Simulation summary

Calculations on the step MoO2Br2* + SiI3* → MoO2Br* + SiBrI3* on the Si-terminated (10-11) facet of hexagonal MoSi2 with rev-vdW-DF2 (remark: the surface itself rearranges; close to its periodic image, so may depend on the cell's size; further bonds break past the saddle) yield a TS Mo···Br distance (bond cleavage) of 2.56 Å, a forming Br-Si bond distance at the TS of 3.21 Å, a magnitude of the imaginary vibrational wavenumber at the saddle point, slab kept rigid of 19 1/cm, a net adsorbate charge at the transition state from Bader analysis of -2.27 e and a ZPE correction to the forward barrier of 0.00 eV.